HSE06 gives NiAs-type niobium monosulfide (uniaxial [11-20] strain of -1.5%) an average DOS within approximately ±0.2 eV of the Fermi level of 0.544 states/eV per atom, an average electron speed at the Fermi level of 6.566 10⁵ m/s, an energy difference ΔE with respect to the unstrained lattice of 1.838 meV atom⁻¹ and a stress along the uniaxial loading direction (positive for tension) of -2.797 GPa.
PBEsol gives CoPdTi<sub>4</sub> (P4/mmm, No. 123) an average DOS within approximately ±0.2 eV of the Fermi level of 0.783 states/eV per atom, a spin polarization near the Fermi level of 2.90 %, a largest atomic spin magnetic moment of 0.481 μB, a magnetocrystalline anisotropy per atom (positive favours an easy axis over an easy plane) of -0.002 meV atom⁻¹, a magneto-crystalline anisotropy energy (MAE) per volume (positive values favour an easy axis) of -0.023 MJ/m³ and an element-resolved orbital moment for the most magnetic element of 0.017 μB.
WC gives TiIr (P4/mmm) (-1.6% uniaxial strain along [001]) an average DOS within approximately ±0.2 eV of the Fermi level of 0.989 states/eV per atom, an average electron speed at the Fermi level of 4.218 10⁵ m/s and a stress along the uniaxial loading direction (positive for tension) of -3.346 GPa.
MS-B86bl predicts that NbPt (P4/nmm) has an average DOS within approximately ±0.2 eV of the Fermi level of 0.616 states/eV per atom and an average electron speed at the Fermi level of 4.615 10⁵ m/s.
r²SCAN predicts that Al<sub>5</sub>CoIr<sub>4</sub> (P4/mmm, No. 123) has an average DOS within approximately ±0.2 eV of the Fermi level of 0.165 states/eV per atom, a spin polarization near the Fermi level of 38.96 % and a largest atomic spin magnetic moment of 0.771 μB.
vdW-DF gives CrCuGa<sub>2</sub>Ir<sub>2</sub>Ti<sub>2</sub> (P-4m2, No. 115) an average DOS within approximately ±0.2 eV of the Fermi level of 0.535 states/eV per atom, a spin polarization near the Fermi level of -42.83 % and a largest atomic spin magnetic moment of 1.438 μB.
r²SCAN predicts that Y4Ir3Au (P4/mmm) (remark: doubtful) has an average DOS within approximately ±0.2 eV of the Fermi level of 0.390 states/eV per atom.
r2SCAN+rVV10 predicts that C<sub>3</sub>Ge<sub>3</sub>Si<sub>4</sub> (Cm, No. 8) (pressure: 12 GPa) (remark: doubtful: the k-mesh, or the interpolation on it, may be too coarse) has an average DOS within approximately ±0.2 eV of the Fermi level of 0.117 states/eV per atom.
PBEsol predicts that CrCu<sub>2</sub>Na<sub>2</sub>Te<sub>4</sub> (C2/m, No. 12) has an average DOS within approximately ±0.2 eV of the Fermi level of 0.291 states/eV per atom, a spin polarization near the Fermi level of 15.60 % and a largest atomic spin magnetic moment of 3.019 μB.
LDA predicts that AlHf<sub>5</sub>Zn<sub>2</sub> (I4/mmm, No. 139) (in the Ti<sub>5</sub>Zn<sub>2</sub>Al lattice) has an average DOS within approximately ±0.2 eV of the Fermi level of 0.709 states/eV per atom.
LDA predicts that CdIr<sub>2</sub>Sc (Fm-3m, No. 225) (in the ScIr<sub>2</sub>In lattice) has an average DOS within approximately ±0.2 eV of the Fermi level of 0.535 states/eV per atom and an average electron speed at the Fermi level of 5.883 10⁵ m/s.
r²SCAN gives IrSb<sub>2</sub>Zr<sub>6</sub> (P-62m, No. 189) (+2.4% biaxial strain in (0001), no Poisson relaxation) an average DOS within approximately ±0.2 eV of the Fermi level of 0.630 states/eV per atom, an energy difference ΔE with respect to the unstrained lattice of 22.24 meV atom⁻¹ and a direction-averaged in-plane stress σ<sub>ip</sub> (positive for tension) of 6.536 GPa.
LDA predicts that BaNbP2 (R-3m) has an average DOS within approximately ±0.2 eV of the Fermi level of 0.659 states/eV per atom and an average electron speed at the Fermi level of 3.500 10⁵ m/s.
r²SCAN predicts that Co<sub>4</sub>NiPt<sub>2</sub>Rh (P4/mmm, No. 123) has an average DOS within approximately ±0.2 eV of the Fermi level of 0.837 states/eV per atom, a spin polarization near the Fermi level of -61.84 %, a Hill-averaged shear modulus G<sub>H</sub> of 97.99 GPa, a Young's modulus (Voigt–Reuss–Hill average) of 254.9 GPa, an elastic stiffness coefficient c<sub>11</sub> of 288.2 GPa and an elastic stiffness coefficient c<sub>12</sub> of 189.5 GPa.
PBEsol gives AlPbY<sub>4</sub>Zn<sub>4</sub> (P4/m, No. 83) (-1.6% isotropic strain within the (100) plane) an average DOS within approximately ±0.2 eV of the Fermi level of 0.676 states/eV per atom, an energy difference ΔE with respect to the unstrained lattice of 5.008 meV atom⁻¹ and a direction-averaged in-plane stress σ<sub>ip</sub> (positive for tension) of -2.334 GPa.
LDA predicts that Ta<sub>4</sub>VW (C2/m, No. 12) (under +1.5% shear between [010] and [001]) has an average DOS within approximately ±0.2 eV of the Fermi level of 1.240 states/eV per atom.
r²SCAN predicts that Zr3S4Te2 (P3m1) (at 3 GPa) has an average DOS within approximately ±0.2 eV of the Fermi level of 0.225 states/eV per atom.
LDA predicts that L12 AgPt<sub>3</sub> (Pm-3m, No. 221) (remark: doubtful) has an average DOS within approximately ±0.2 eV of the Fermi level of 0.949 states/eV per atom.
HSE06 predicts that Al<sub>5</sub>Ru<sub>2</sub>Ta (I4/mmm, No. 139) has an average DOS within approximately ±0.2 eV of the Fermi level of 0.480 states/eV per atom.
PBEsol gives B20 RhSn an average DOS within approximately ±0.2 eV of the Fermi level of 0.277 states/eV per atom.
AM05 gives TiFeCoIn (F-43m) (on the lattice of TiFeCoAl) an average DOS within approximately ±0.2 eV of the Fermi level of 0.226 states/eV per atom, an average electron speed at the Fermi level of 2.523 10⁵ m/s and a largest atomic spin magnetic moment of 0.000 μB.
PBEsol predicts that platinum (R-3m, No. 166) has an average DOS within approximately ±0.2 eV of the Fermi level of 1.831 states/eV per atom and an average electron speed at the Fermi level of 3.523 10⁵ m/s.
MS1 gives AlGa<sub>4</sub>NSb<sub>4</sub> (R3m, No. 160) an average DOS within approximately ±0.2 eV of the Fermi level of 0.107 states/eV per atom.
As measured, Co (phase not stated) has an ordered moment of 1.71 μB (for Co, net of 3d and 4s parts, neutron diffraction). PBEsol+SOC predicts that cobalt (R-3m, No. 166) has an average DOS within approximately ±0.2 eV of the Fermi level of 0.983 states/eV per atom, a largest atomic spin magnetic moment of 1.623 μB and a maximum absolute m<sub>orb</sub> over all atomic sites of 0.072 μB.
As measured, Cu2Ge2U (ThCr2Si2 type, I4/mmm) has an ordered moment of 1.6 μB (for U). r²SCAN predicts that Cu<sub>2</sub>Ge<sub>2</sub>U (P4/nmm, No. 129) (remark: doubtful: the cells may be in different spin or electronic states, so their differences needn't come from the stated change) has an average DOS within approximately ±0.2 eV of the Fermi level of 0.698 states/eV per atom, a spin polarization near the Fermi level of 51.66 % and a largest atomic spin magnetic moment of 2.466 μB.
r2SCAN-L predicts that BiCuIn<sub>2</sub> (R3m, No. 160) has an average DOS within approximately ±0.2 eV of the Fermi level of 0.444 states/eV per atom and an average electron speed at the Fermi level of 8.802 10⁵ m/s.
LDA (VWN) gives BiNiRhSbSr (P4/nmm, No. 129) an average DOS within approximately ±0.2 eV of the Fermi level of 0.708 states/eV per atom.
HSE06 predicts that Pt<sub>3</sub>Ru (P4/nmm, No. 129) has an average DOS within approximately ±0.2 eV of the Fermi level of 0.821 states/eV per atom.
HSE06 gives SrAgZn (P-62m) an average DOS within approximately ±0.2 eV of the Fermi level of 0.544 states/eV per atom.
PBEsol predicts that Co5Ge3 (Cmmm) (+2.4% biaxial strain in the (010) plane) has an average DOS within approximately ±0.2 eV of the Fermi level of 0.684 states/eV per atom, a spin polarization near the Fermi level of -12.36 %, a largest atomic spin magnetic moment of 0.641 μB and a direction-averaged in-plane stress σ<sub>ip</sub> (positive for tension) of 7.673 GPa.
HSE06 predicts that GdCoPb5 (P4/mmm) has an average DOS within approximately ±0.2 eV of the Fermi level of 0.464 states/eV per atom, a spin polarization near the Fermi level of -20.35 % and a largest atomic spin magnetic moment of 7.162 μB.
LDA predicts that CdPb<sub>2</sub>SeTe<sub>2</sub> (I4/mmm, No. 139) has an average DOS within approximately ±0.2 eV of the Fermi level of 0.121 states/eV per atom.